DFT results

DFT (r2SCAN) run on a-InZnO (In:Zn = 1:1), Zn atom (bonded to 4 O and 1 H; to 4 O without the defect; 1.91 Å from the defect) at an O vacancy holding two H (charge 0; as two H on metals; the missing O was bonded to 2 In and 1 Zn; nearest metals Zn at 1.9 Å, In at 2.0 Å, In at 2.1 Å, In at 3.1 Å and In at 3.4 Å) (remark: not checked against measurements; a learned potential made the glass; includes a lasting rearrangement of the glass; with the core hole its sign may differ) finished: ΔEB(Zn 1s, initial state) with respect to the pristine-film Zn average = -0.14 eV, Zn 1s binding energy shift in the initial-state approximation, relative to the same atom without the defect = 0.00 eV
harmonic transition-state theory on r2SCAN+rVV10//rev-vdW-DF2 run on titanium–ligand bond scission Ti(N(CH₃)₂)* → Ti* + N(CH₃)₂* on N/Ti-terminated TiN(100) (remark: the same calculation in rev-vdW-DF2 missed its lab check on barriers; an earlier saddle may be higher) finished: log10 k_fwd (s⁻¹) at 200 °C = -2.1, log10 k_fwd (s⁻¹) at 300 °C = 0.5, log10 k_fwd (s⁻¹) at 400 °C = 2.4, log10 of the reverse rate constant in s⁻¹ at 300 °C, per site at unit coverages = 12.9